DFT results

When a C atom (in C10H24N3W; bonded to N and 3 C; one of 2 alike) of the adsorbed product of the step O-H* + W(NtBu)2(NMe2)2 → O-W(NtBu)2(NMe2)* + HNMe2 on low-cristobalite SiO2 (101) facet terminated by single silanols at 4.9/nm² (0.61 nm⁻² coverage) is calculated with r2SCAN on r2SCAN+rVV10 geometries (remark: the product may have lower forms), the ground-state partial charge on C from Bader analysis is 0.43 e, the Bader charge on core-ionised C, counting the hole's positive charge is -0.69 e, the adsorbate Bader electron gain in the core-hole state (overstates charge transfer) is 0.10 and the range of initial-state C 1s core-level shifts among like atoms (max − min) is 0.13 eV.